Calculated properties

When Hf4TeSe3 (space group No. 5) is calculated with PET-OMat-S (machine-learned potential), the volume is 20.6 Å³ per atom.
When GaIn3PSb3 (space group No. 160) (at p = 2 GPa) is calculated with PBEsol, the volume is 29.6 Å³ per atom.
When NiIr5 (space group No. 123) (under biaxial strain of -2% in the (110) plane) is calculated with vdW-DF, the volume is 14.1 Å³ per atom.
When CoFe2Mn (space group No. 166) is calculated with MACE-MPA-0 (machine-learned potential), the volume is 11.2 Å³ per atom.
We ran HSE12 on AlGa2Ni2 (space group No. 164) (under biaxial strain of +1% in the (0001) plane) and found that its volume is 13.7 Å³ per atom.
We ran PET-OMAD-S (machine-learned potential) on SnZnPb2S4 (space group No. 25) and found that its volume is 22.8 Å³ per atom.
When Mg4BaGe2Si (space group No. 123) is calculated with LDA, the volume is 22.3 Å³ per atom.
We ran PET-OMAD-S (machine-learned potential) on InAgAu4 (space group No. 12) (uniaxial [001] strain of -0.8%) and found that its volume is 17.5 Å³ per atom.
We ran r²SCAN on Mg2GeSiSb4 (space group No. 82) and found that its volume is 30.8 Å³ per atom.
When In3BAs4 (space group No. 25) is calculated with MACE-MPA-0 (machine-learned potential), the volume is 25.4 Å³ per atom.
When PtZrSSe3 (space group No. 156) is calculated with SCAN+rVV10, the volume is 22.9 Å³ per atom.
When AgLi2NaI4 (space group No. 121) (uniaxial [110] strain of -4.5%) is calculated with optB88-vdW, the volume is 36.0 Å³ per atom.